Within DFT-PBEsol, MnCu$_2$Ga [P4/mmm] is found to have a net moment of 0.00 μB per atom.